First-principles data

With r2SCAN+rVV10, we obtain for ReCl4 (P-1) a cell volume per atom of 26 Å3/atom.
Calculations on WMnB (Pnma) with DFT-PBE yield a net magnetic moment μ of 0.5 μ_B/atom.